Calculated properties

HSE06 on r2SCAN+rVV10 geometries gives an anatase TiO2 supercell of 8 formula units with 1 Mg and 2 Ta substituting for Ti (lowest in energy of the arrangements tried, cell shape and volume relaxed) (remark: the same calculation in r2SCAN+rVV10 missed its lab check; these methods wrongly put other TiO2 phases below rutile) a total energy with respect to the rutile phase of -70.8 meV per formula unit.
GGA-PBEsol gives ZrB2 (P6/mmm) (AlB2-type structure, in shear on (11-20) along [0001], other stresses relaxed) a shear stress based on instantaneous area at a shear strain γ of 1.4% of 3.73 GPa, a shear stress based on instantaneous area at a shear strain γ of 3.5% of 9.28 GPa, a shear stress based on instantaneous area at a shear strain γ of 7% of 18.2 GPa, a shear stress based on instantaneous area at a shear strain γ of 10.5% of 26.6 GPa, a shear stress based on instantaneous area at a shear strain γ of 14% of 34.2 GPa and a shear stress based on instantaneous area at a shear strain γ of 17.5% of 40.7 GPa.
optB88-vdW//r2SCAN+rVV10 predicts that the reaction [C4H9S]* + Hf(NMe2)4 → NMe2* + [C4H9S]Hf(NMe2)3 (Hf(NMe2)4 = tetrakis(dimethylamido)hafnium) at a full inhibitor layer of butanethiol (bound by BuSH → C4H9S* + ½ H2; 5.7 per nm²), less one molecule per cell, on bare Ru(0001) (1.57 nm² cell) (remark: not checked against measurements; from a constrained structure, not a true saddle) has a transition-state energy referenced to the reactants at infinite separation of 3.97 eV and a ΔE‡ (from the adsorbed state) of 4.90 eV.
LAK ΔSCF on r2SCAN geometries predicts that the metal atom (of those within 4 Å) whose 1s level changes most at interstitial H (charge +1) in amorphous phase of In-Ga-Zn-O with 4:2:3 cation stoichiometry (remark: not checked against measurements; a learned potential made the glass; without the cell's charged background, about 0.2 eV higher per unit of positive charge; some sites include a lasting rearrangement of the glass) has a Zn 2p ⟨ΔEb⟩ over 11 Zn sites (zero at the mean Zn binding energy of the film without defects) of 0.32 eV, a minimum Zn 2p core-level shift (CLS) across 11 Zn sites, referenced to the mean Zn binding energy in the defect-free film of 0.01 eV and a highest Zn 2p core-level shift among 11 Zn sites, relative to the mean Zn 2p binding energy of the defect-free film of 0.77 eV.
r2SCAN+rVV10 gives the reaction Hf(NEtMe)4 → Hf(NEtMe)3* + NEtMe* (Hf(NEtMe)4 = tetrakis(ethylmethylamido)hafnium) on clean amorphous Al2O3 (in-plane cell area 1.11 nm²) (remark: this method missed its lab check on barriers; an unconfirmed saddle; crowded by its periodic images; includes a rearrangement of the surface; one patch of a glass that a learned potential made) a ΔE‡ (from the adsorbed state) of 1.25 eV.
r2SCAN+rVV10 predicts that BuPO3H2 adsorbed on bare Cu2O(111) (0.81 intact molecules per nm²) has a deformation energy of the substrate of 0.57 eV, a deformation energy of the adsorbate of 0.46 eV, an adsorbate-surface interaction energy E_int at the adsorbed geometry of -3.51 eV and a nonlocal vdW term of the adsorption energy of -0.50 eV.
r²SCAN predicts that InP (F-43m) with C replacing 1.56% of the P atoms (3.1×10²⁰ cm⁻³) (ordered neutral dopants, r2SCAN+rVV10 lattice parameters of the pristine host, spin-orbit coupling neglected) (remark: not checked against measurements) has a Fermi level position below the valence band maximum of the undoped host at the same hole concentration with a jellium background of 0.112 eV.
r²SCAN predicts that F_O in amorphous In-Zn oxide (In:Zn = 5:1) (4-fold O site, pre-defect In–O distances 2.08/2.17/2.28/2.29 Å) (remark: a learned potential made the glass; not checked against measurements; one site in one model) has a reaction energy for filling the oxygen vacancy with ½F2 (charge state +2 → +1, Fermi level at the CBM, negative if favorable) of -2.87 eV.
CCSD(T)//ωB97X-D3(BJ) gives the SnCl(C2H4) + Cl⁺ + 2e⁻ channel in the electron ionization of gas-phase SnCl2(C2H4) (remark: not checked against measurements) a thermochemical threshold at 0 K of 16.66 eV.
r2SCAN ΔSCF on r2SCAN+rVV10 geometries gives a Zn atom (in C2H5Zn; bonded to C, and to 2 N of the surface) of the adsorbed product of the step N-H* + ZnEt2 → N-ZnEt* + C2H6 on β-Si3N4(0001) termination carrying 6.0 NH2 + 6.0 NH per nm² (surface concentration Γ = 0.67 nm⁻²) (remark: not checked against measurements; the product may have lower forms) a core-level Zn 2p3/2 binding-energy shift (relative to Zn bonded to 2 C in gaseous ZnEt2) of -3.06 eV, an initial-state part of the Zn 2p3/2 shift (relative to Zn bonded to 2 C in gaseous ZnEt2) of -1.82 eV and a final-state (screening) part of the Zn 2p3/2 shift (relative to Zn bonded to 2 C in gaseous ZnEt2) of -1.24 eV.
B2GP-PLYP-D3(BJ)//ωB97X-D3(BJ) gives the gas-phase dissociative ionization e⁻ + Ir(EtCp)(CO)2 → Ir(CO)2 + EtCp⁺ + 2 e⁻ (remark: not checked against measurements; a ground state's spin is unsure) a thermochemical threshold at 0 K of 12.25 eV.
r²SCAN predicts that an oxygen–oxygen defect pair (O_{i}–O_{i}) in monoclinic ZrO2 (P2_1/c) (charge +2, C1 symmetry, atom: the defect's O with the shorter distance to its nearest O, with 2 O and 2 Zr as neighbours) has an Einstein wavenumber ν̃_E in the stiffest direction with the remaining atoms held fixed of 645 1/cm, a middle principal Einstein frequency of the atom with the rest of the lattice held fixed of 520 1/cm and a lowest principal Einstein frequency of the atom with the rest of the lattice held fixed of 347 1/cm.
r2SCAN+rVV10 predicts that a single Gd adatom on Ag(111) has a nearest Ag neighbor distance at the minimum-energy binding site of 2.84 Å, a perpendicular height over the clean surface's highest atom, in the most favorable site of 2.17 Å, a Bader charge in the ground-state adsorption site of 1.23 e, an unsigned Hirshfeld spin moment of the adatom in its ground-state adsorption site of 7.76 Bohr magnetons and a ΔE_hcp-fcc of -0.008 eV.
LAK on r2SCAN geometries predicts that a Zn atom (bonded to 3 O; 2.93 Å from the defect) at an O vacancy holding two H (charge +2; as one H on metal and a hydroxyl; the missing O was bonded to 2 In and 1 Ga; nearest metals Ga at 1.8 Å, In at 2.4 Å, Zn at 2.9 Å, In at 3.0 Å and In at 3.7 Å) in a-InGaZnO4 obtained at a quenching rate of 270 K ps⁻¹ (remark: such values missed their lab check; a learned potential made the glass) has a nuclear quadrupole coupling constant C_Q of ⁶⁷Zn of 52.8 MHz.
r2SCAN on r2SCAN+rVV10 geometries predicts that a surface Si atom (bonded to 3 Co and 3 Si, and to C of the adsorbate; 0.6 Å above the adsorbate-free surface's top heavy atom) beside intact adsorbed acetone on bare CoSi2(111), ending in a Si-Co-Si trilayer (coverage 0.91 per nm²) (remark: a bond of the surface opens) has a ground-state Bader charge of Si of 0.83 e and a Bader charge of Si with the core hole (hole charge included) of -0.41 e.
r2SCAN+rVV10//rev-vdW-DF2 predicts that the reaction Rh(hfac)(CO)2* → Rh(CF3C(O)CC(CF3)O)(CO)2* + H* on Rh(211) (hfac: hexafluoroacetylacetonate) (remark: the same calculation in rev-vdW-DF2 missed its lab check; the slab's lower magnetic state isn't used) has an activation energy from the adsorbed reactant of 1.25 eV and an ETS relative to the gas-phase reactant of -3.41 eV.
optB88-vdW//rev-vdW-DF2 predicts that the CCHCHCHC(C)O* + O* → CCHCHCC(C)O* + OH* step on the (211) surface of Ir (remark: the same calculation in rev-vdW-DF2 missed its lab check) has an activation energy Ea (reference: reactants adsorbed separately) of 1.77 eV.
RPBE at r2SCAN's lattice gives N on O's site next to interstitial H in Si2N2O (Cmc21) (charge 0, Cs symmetry, local vibrational mode: the 2nd highest of 2, a bend or wag of H across its bond to N) (remark: may lie within the host's longitudinal optical band) a mode frequency (harmonic) of 1205 1/cm.
r²SCAN predicts that a Zn atom (bonded to 4 O; 3.43 Å from the defect) at an O vacancy holding one H (charge -1; as H on metal; the missing O was bonded to 4 Zn; nearest metals Zn at 1.3 Å, Zn at 1.7 Å, Zn at 1.7 Å, Zn at 2.8 Å and In at 3.3 Å) in a-In-Zn-O (cation ratio In:Zn = 1:3) (remark: such values missed their lab check; a learned potential made the glass; it may ionize in a larger cell; metals trap two of the electrons, and in HSE06 such forms are almost never as stable as charge +1; includes a lasting rearrangement of the glass) has a nuclear quadrupole coupling constant C_Q of ⁶⁷Zn of 26.7 MHz and a ηQ of 0.22.
HSE06-D3(BJ)//r2SCAN+rVV10 predicts that the reaction O-[C3H9Si]* + Hf(OtBu)4 → O-Hf(OtBu)3* + [C3H9Si]OtBu (Hf(OtBu)4 = tetrakis(tert-butoxo)hafnium) at a full inhibitor layer of (dimethylamino)trimethylsilane (bound by SiMe3(NMe2) + H* → SiC3H9* + C2H7N; 2.8 per nm²) on amorphous SiO2 surface with an OH density of 4.1 nm⁻² (in-plane cell area 1.45 nm²) (remark: not checked against measurements; one patch of a glass that a learned potential made; the slab has a lower form) has a transition-state energy referenced to the reactants at infinite separation of 2.09 eV, a ΔE‡ (from the adsorbed state) of 2.98 eV, a reaction energy to the adsorbed products, relative to the separated reactants of 1.80 eV and an energy of the separated products relative to the separated reactants of -0.19 eV.
RPBE ΔSCF on r2SCAN+rVV10 geometries gives a Cl atom (bonded to As; one of 2 alike) of intact adsorbed AsCl3 on bare Cu(111) (coverage 1.14 per nm²) (remark: not checked against measurements; at best metastable, as a reacted form is lower) a Cl 2p3/2 core-electron binding energy shift (ΔCEBE) relative to Cl bound to As in an isolated AsCl3 molecule once the adsorbate-free substrate's work function is added of -3.01 eV.
r2SCAN+rVV10//rev-vdW-DF2 gives the elementary step AlH(CH3)Cl* → AlHCl* + CH3* on Al-terminated γ-phase TiAl(110) (remark: the same calculation in rev-vdW-DF2 missed its lab check; the slab's lower magnetic state isn't used) an activation energy from the adsorbed reactant of 0.51 eV and an ETS relative to the gas-phase reactant of -1.48 eV.
RPBE gives substitutional platinum on the tungsten site (Pt_{W}) in tungsten silicide WSi2 (I4/mmm) (remark: not checked against measurements) a relative formation energy of Pt (most stable site = 0) under extreme W-rich conditions, at which a native defect forms at no energy cost of 3.70 eV, a relative formation energy of Pt (most stable site = 0) under extreme Si-rich conditions, at which a native defect forms at no energy cost of 0.00 eV and a formation energy relative to the most stable Pt site, at the midpoint of the chemical potential range of 0.06 eV.
LAK on r2SCAN geometries gives an In atom (bonded to 6 O at 2.04 to 2.49 Å) in amorphous phase of In-Ga-Zn-O with 5:1:3 cation stoichiometry (pristine structure from quench run 2) (remark: such values missed their lab check, which had only other elements; a learned potential made the glass) a ¹¹⁵In quadrupole coupling C_Q (eQV_zz/h) of 278 MHz.
r2SCAN+rVV10 gives the reaction N-AlMe(OiPr)* + N → N-AlMe(OCMe2)* + NH (hydrogen abstraction by a radical; following N-H* + AlMe2(OiPr) → N-AlMe(OiPr)* + CH4; the grafted Al is bonded to one N and one NH2 of the surface) on NH2/H-terminated AlN(10-10) (one NH2 per surface Al, one H per surface N) (A_cell = 0.93 nm²) (remark: charges from the smooth valence density) a Bader partial charge q of the C reaction center in the transition state of 0.54 e, a Bader partial charge q of the H reaction center in the transition state of 0.25 e and a Bader partial charge q of the N reaction center in the transition state of -0.32 e.
r2SCAN+rVV10 gives Gd-doped, O-deficient tetragonal ZrO2 (P42/nmc) with Gd on 6.25% of cation sites and compensating vacancies on 1.56% of O sites (εxx = εyy = +2% referred to the polar phase's (001) plane, this phase's own lowest-energy orientation, one SQS realization, Zr30Gd2O63) (remark: not checked against measurements; the tetragonal cell is distorted, and is tetragonal only on average; 4f levels left out) a computed Eg (counting any defect levels) of 4.46 eV.
scalar-relativistic r2SCAN gives a free pair of neutral krypton and platinum atoms (lowest state found, head-on (180° c.m. scattering), c.m. energies) (remark: not checked against measurements; lacks spin-orbit coupling, which matters here) an apsis of the collision at 1 eV of 2.024 Å, an apsis of the collision at 3 eV of 1.874 Å, an apsis of the collision at 10 eV of 1.664 Å, an apsis of the collision at 30 eV of 1.441 Å and an apsis of the collision at 100 eV of 1.178 Å.
LAK + Boltzmann transport with a constant relaxation time gives intermetallic Ba3Pt4Al4 (Cmcm) (r2SCAN-optimized geometry with lattice parameters b < a < c) (remark: the same calculation in r2SCAN missed its lab check on Hall coefficients for a constant mean free path) an ordinary Hall coefficient R0 at 295 K in a weak field parallel to a (negative for electron-like carriers) of -8.02 ×10⁻¹⁰ m³/C, an ordinary RH at 295 K (H ∥ b, low-field limit, negative if electron-like) of -9.41 ×10⁻¹⁰ m³/C, a low-field ordinary Hall coeff. (295 K, B ∥ c, n-type negative) of 1.29 ×10⁻¹⁰ m³/C and an ordinary RH at 295 K (low-field limit, directional average, negative if electron-like) of -5.38 ×10⁻¹⁰ m³/C.
r²SCAN predicts that a Ga atom (bonded to 4 O; 2.46 Å from the defect) at interstitial H (charge -1; as a hydroxyl; nearest metals Ga at 2.5 Å, In at 2.7 Å, In at 3.0 Å, In at 3.0 Å and In at 3.3 Å) in amorphous phase of In-Ga-Zn-O with 3:1:1 cation stoichiometry (remark: such values missed their lab check; a learned potential made the glass; it may ionize in a larger cell; metals trap two of the electrons, and in HSE06 such forms are almost never as stable as charge +1; includes a lasting rearrangement of the glass) has a ⁷¹Ga QCC (C_Q) of 10.1 MHz and a ηQ of 0.66.
RPBE on rescaled r2SCAN geometries predicts that an excess hydrogen atom in a-TiSi (mean of the supercells, without zero-point correction) (remark: not checked against measurements; for H in metallic glasses such barriers are mostly above the measured ones; a learned potential made the glass) has a permeability activation energy EΦ per atom referenced to H2(g) of 0.74 eV and an energy barrier to diffusion E_diff of 1.05 eV.
rev-vdW-DF2//r2SCAN+rVV10 gives the etch step *AlCl + *Cl → AlCl2(g) (the Al is an adatom, and takes Cl from the terrace) on NiAl(110) at a terrace Cl density of 6.5 per nm² (0.92 nm² slab cell) (remark: not checked against measurements; the open-shell product is less sure) a ΔE_rxn including desorption of the products of 2.68 eV, an E_des(product) of 2.87 eV and an E_des of the product from its lowest-energy adsorbed state found of 3.16 eV.
B2GP-PLYP-D3(BJ)//ωB97X-D3(BJ) gives dissociative ionization of gaseous AlH(OH)2 by electron impact to give AlH(OH) + OH⁺ + 2 e⁻ (remark: not checked against measurements) a thermochemical threshold at 0 K of 18.45 eV.